| crystal | space group | system | theory | result |
|---|---|---|---|---|
| rhombohedral Ni2PdPt | R3m | - | LDA | atomic volume 12.5 Å³/atom |
| V8CN | P4/mmm | - | MACE-MPA-0 (machine-learned potential) | atomic volume 12.5 Å³/atom |
| 2H-Si0.5Ge0.5 | - | uniaxially strained by +1.2% along [11-20] | Tersoff (force field) | strain energy per atom 1.389 meV/atom; uniaxial stress (tension positive) 1.762 GPa |
| rhombohedral La2NP | R-3m | biaxial ε_∥ = -0.5%, (0001) plane | PET-OMAD-S (machine-learned potential) | lowest ω_opt(Γ) (< 0 if imaginary) -61.95 cm^-1 |
| tetragonal Cu2BaO2 | I41/amd | biaxial ε_∥ = -3%, (100) plane | mBJ | theoretical min. direct gap 1.430 eV |
| trigonal ordered AlTe0.5Se0.25S0.25 | P3m1 | uniaxially strained by +1% along [1-100] | LDA | theoretical E_gap 0.75 eV |
| paraelectric cesium dihydrogen phosphate | - | +3.38% [001]/[010] shear strain | SevenNet-0 (machine-learned potential) | strain energy per atom -1.568 meV/atom; shear stress τ 0.002 GPa |
| orthorhombic Mo2W | Fmmm | +3.6% [100]/[001] shear strain | PET-OMat-S (machine-learned potential) | strain energy per atom 6.967 meV/atom; shear stress τ 3.920 GPa |